DFT results

PBEsol on HSE06 geometries run on diamond cubic Si [Fd-3m], Ni on Si's site, charge +1, spin 1/2, about C3v symmetry, nucleus: Si with 1 Ni at 2.29 Å and 3 Si at 2.35 to 2.39 Å, 2.29 Å from the atom with the most spin, mean of 3 alike (remark: sensitive to the k-mesh; rough, as it's sensitive to the k-mesh; the isotropic part lacks core polarization) finished: ²⁹Si Fermi contact term = -8.38 MHz, anisotropic HF interaction constant b for ²⁹Si (defined by A∥ = a + 2b) = -3.04 MHz
DFT-r2SCAN run on InGaZnO4 (amorphous, low density, 5.24 g/cm³), O atom (bonded to 1 In and 2 Ga; 2.90 Å from the defect) at an O vacancy holding two H (charge 0; as two H on metals; the missing O was bonded to 2 Ga and 2 Zn; nearest metals Ga at 1.8 Å, Zn at 2.1 Å, Ga at 2.7 Å, Zn at 2.7 Å and Zn at 3.6 Å) (remark: not checked against measurements; a learned potential made the glass; includes a lasting rearrangement of the glass; with the core hole its sign may differ) finished: initial-state O 1s binding energy relative to the average for oxygen in the defect-free film = 0.38 eV, initial-state chemical shift of the O 1s XPS binding energy from the same atom's defect-free value = -0.09 eV
HSE06 on r2SCAN geometries run on amorphous In-Ga-Zn oxide (In:Ga:Zn = 4:1:1), H atom (neighbours Ga at 1.69 Å (which has 4 O), Ga at 1.93 Å (4 O), In at 2.42 Å (5 O); nearest O at 2.60 and 2.64 Å) at an O vacancy holding one H (charge +1; as H on metal; the missing O was bonded to 2 In and 2 Ga; nearest metals Ga at 1.8 Å, Ga at 2.0 Å, In at 2.3 Å, In at 2.4 Å and Ga at 3.4 Å) (remark: such values missed their lab check, which had only other elements; a learned potential made the glass) finished: ²H NMR quadrupolar coupling parameter C_Q = 0.057 MHz, electric-field-gradient (EFG) asymmetry η = 0.21
ωB97M-V//ωB97X-D3(BJ) run on fragmentation of vapor-phase AlCl(OH2) on electron capture into a structurally rearranged Al(OH2)⁻ ion and a neutral chlorine atom (remark: not checked against measurements) finished: 0 K thermochemical limit for the reaction = 2.50 eV
RPBE//rev-vdW-DF2 run on decomposition of NH3* to NH2* + H* on the (110) surface of molybdenum precovered with ethylbenzene at 1.1 molecules per square nanometer, 1.75 nm² cell, PhEt: ethylbenzene finished: barrier height from the adsorbed reactant to the transition state = 0.92 eV, reverse activation barrier from the separately adsorbed products = 1.60 eV
r2SCAN + transition-state theory with r2SCAN vibrations run on Ni5Al3 [Cmmm], V_NiV_Al, with the a axis shorter than b (remark: this method missed its lab check on diffusion in compounds; a lower path may exist) finished: log10 Dd ∥ c (defect diffusivity in cm²/s, T = 300 °C) = -12.5
RPBE run on the Ti vacancy on Si/Ti-terminated FeB-type TiSi(010), ideal cut (remark: not checked against measurements; uses lower magnetic states in which it wasn't relaxed; this ideal face wouldn't be stable in equilibrium) finished: ΔEf^eff vs. stoichiometric bulk at 300 °C = 0.42 eV
r2SCAN-D4/SMD//B3LYP-D4 run on the aqueous cleavage of the Sn-N bond of Sn(OH)3-NHSn(OH)3 (a cluster model of the oxidised surface of a nitride of Sn) by OH⁻, 3 further explicit waters, etchant at 1 mol/L, hydrolysis (remark: this method missed its lab check; the metal has fewer neighbors than in many solids, so may react far more easily than its film; the metal may hold too few waters; ωB97M-V's barriers on metals are below measured ones; forms with a further bridge, which can be much lower, were left out) finished: largest free energy barrier at 25 °C measured from the reactants or any preceding minimum = 54.5 kJ/mol, log10 of the reaction rate per bond in 1/s from the Eyring equation at 25 °C with 1 M etchant = 3.2
HSE06 on r2SCAN geometries run on amorphous In-Ga-Zn oxide (In:Ga:Zn = 2:1:2), O atom (bonded to 1 In, 1 Ga and 1 Zn at 1.82 to 2.19 Å), defect-free, quenched sample 1 (remark: such values missed their lab check; a learned potential made the glass) finished: NQCC C_Q for ¹⁷O = -3.67 MHz
optB88-vdW//rev-vdW-DF2 run on SiH3OH_ads → SiH2OH_ads + H_ads on silicon-terminated Mo3Si(110) (remark: not checked against measurements) finished: ΔE_rxn (species adsorbed separately) = 0.32 eV
DFT-PBEsol run on 4-layer hexagonal (4H) form of BiAlO3, stress-free (remark: not checked against measurements; the 4H hexagonal cell's phonons weren't tested) finished: energy relative to perovskite = 245.1 meV per formula unit
scalar-relativistic MP2 run on isolated neutral Au–Bi atom pair, lowest electronic state found, classical scattering by the repulsive part of the potential, by centre-of-mass energy (remark: not checked against measurements) finished: σMT(E = 100 eV) = 6.22 Å², σMT(E = 300 eV) = 4.20 Å²
RPBE-D3//r2SCAN+rVV10 run on SiH(NMe2)3 adsorbed on amorphous Al2O3 with 7.2 OH per nm², coverage 0.90 per nm², intact (remark: not checked against measurements; one small patch, and a learned potential made the glass; the surface is metastable, as it has a lower form) finished: E_ads (negative for stable adsorption) = -1.39 eV
LC-ωPBE-D3(BJ)/SMD//B3LYP-D4 run on the aqueous cleavage of the Ge-H bond of GeH3-H by water, 3 further explicit waters, in pure water, direct path with no adduct (remark: this method missed its lab check; ωB97M-V's barriers for Ge and SiGe are far above those from measured etch rates) finished: largest free energy barrier at 25 °C measured from the reactants or any preceding minimum = 188.2 kJ/mol, log10 of the Eyring rate constant per bond (s⁻¹) in pure water at 25 °C = -20.2
HSE06 ΔSCF on r2SCAN+rVV10 geometries run on a-SiO2 with OH coverage of 4.1 nm⁻², surface O atom (bonded to Si, and to Mo of the adsorbate; accepting an H bond from O; 0.6 Å below the adsorbate-free surface's top heavy atom) beside the adsorbed product of the step O-H* + O-Mo(NtBu)2(NMe2)* → (O)2Mo(NtBu)2* + HNMe2 (earlier: Mo(NtBu)2(NMe2)2 binds at O-H and loses NMe2 as HNMe2), coverage 0.69 per nm² (remark: its lab check passed, but had no case like this; one small patch, and a learned potential made the glass; the surface is metastable, as it has a lower form; the product may have lower forms) finished: O 1s core ionization energy (relative to the vacuum level of the surface with no adsorbate, calibrated using one experimental peak) = 537.25 eV, XPS chemical shift of O 1s from the substrate component = -0.92 eV
HSE06 + Boltzmann transport with a constant mean free path run on LaAg2Si2 [I4/mmm], r2SCAN structure (remark: the same calculation in r2SCAN missed its lab check) finished: low-field Hall coefficient R0 for H ∥ a at T = 295 K = 4.72 ×10⁻¹⁰ m³/C, weak-field ordinary Hall constant at 295 K for a c-axis field (positive if hole-like) = 2.15 ×10⁻¹⁰ m³/C, ordinary ⟨RH⟩ (295 K, B → 0, orientation average) = 3.86 ×10⁻¹⁰ m³/C
RPBE run on the Al vacancy on fcc Al(331), ideal cut (remark: not checked against measurements) finished: formation energy, with the bulk as the reference state = 0.11 eV
PBEsol + Landauer transport run on bcc Mo(001) / 4 atomic planes of rock-salt TiN(001) / bcc Mo(001) junction, listed from the bottom up, strained by up to 2.6%, close-packed rows parallel (remark: the same calculation in r2SCAN missed its lab check on sharp joins of pure metals; an idealized interface) finished: RA = 5.21 fΩ m², average electron reflection coefficient = 87.4 %, areal Landauer conductance = 0.1678 ×10¹⁵ S/m²
ωB97M-V//ωB97X-D3(BJ) run on the gas-phase dissociation CuCp(py)⁺ → Cu(py)⁺ + Cp, py: pyridine (remark: not checked against measurements; the double hybrid and the other functionals disagree) finished: D(0 K) = 2.13 eV
ωB97M-V//PBE0-D3(BJ) run on the gas-phase reaction SiCl3(NMe2) → SiCl2(NMe2) + Cl finished: BDE_298 = 468.8 kJ/mol, reaction Gibbs free energy at 298 K and 1 bar = 427 kJ/mol, reaction Gibbs free energy at 500 K and 1 bar = 397 kJ/mol, reaction Gibbs free energy at 700 K and 1 bar = 368 kJ/mol
r2SCAN ΔSCF on r2SCAN+rVV10 geometries run on bare (100) face of TiN, Si atom (bonded to N and 3 C) of intact adsorbed SiMe3(NMe2), coverage 0.86 per nm² (remark: not checked against measurements; the hole is probably overscreened in this small cell) finished: core-level Si 2p3/2 binding-energy shift (relative to Si bonded to N and 3 C in gaseous SiMe3(NMe2), after adding the adsorbate-free surface's work function) = -0.57 eV, final-state (screening) part of the Si 2p3/2 shift (relative to Si bonded to N and 3 C in gaseous SiMe3(NMe2), after adding the adsorbate-free surface's work function) = -1.68 eV
RPBE run on CoSi [P213], Mo on Co's site (remark: not checked against measurements) finished: formation energy relative to the most stable Mo site in the extreme Co-rich limit, where a native defect has zero formation energy = 1.44 eV, formation energy relative to the most stable Mo site in the extreme Si-rich limit, where a native defect has zero formation energy = 0.00 eV, formation energy relative to the most stable Mo site, at the midpoint of the chemical potential range = 0.00 eV
a collision-limit estimate on ωB97M-V//PBE0-D3(BJ) run on gas-phase reaction MgCl(OiPr) → MgCl + OiPr (remark: not checked against measurements) finished: log₁₀ of the upper-bound high-pressure-limit rate coefficient in s⁻¹ at 200 °C = -26.1, log₁₀ of the upper-bound high-pressure-limit rate coefficient in s⁻¹ at 300 °C = -18.3, log₁₀ of the upper-bound high-pressure-limit rate coefficient in s⁻¹ at 400 °C = -12.9
DFT-r2SCAN run on diamond (C), gadolinium on a lattice site finished: closest gadolinium–carbon distance, charge state +2 = 1.94 Å, Δr(Gd) from the lattice site, q = +2 = 0.33 Å, closest gadolinium–carbon distance, charge state 0 = 1.95 Å, Δr(Gd) from the lattice site, q = 0 = 0.30 Å, closest gadolinium–carbon distance, charge state -1 = 1.97 Å, Δr(Gd) from the lattice site, q = -1 = 0.10 Å